{"compound": "intermetallic Mn3Pd2PtNi6", "space_group": "C2/m, no. 12", "method": "PBEsol", "mixing enthalpy with respect to P4/mmm MnPtNi2 and P4/mmm MnPdNi2 [meV atom⁻¹]": -2.532, "Poisson's ratio (Hill)": 0.288, "polycrystalline P-wave velocity [km/s]": 5.587, "transverse sound velocity v_t of the polycrystalline aggregate [km/s]": 3.049, "Debye characteristic temperature from elastic data [K]": 441.8}
{"compound": "intermetallic Mn3PdPt2Ni6", "space_group": "C2/m, no. 12", "method": "AM05", "remark": "doubtful: it includes the strain energy of another functional's geometry", "mixing enthalpy with respect to P4/mmm MnPtNi2 and P4/mmm MnPdNi2 [meV atom⁻¹]": -1.938}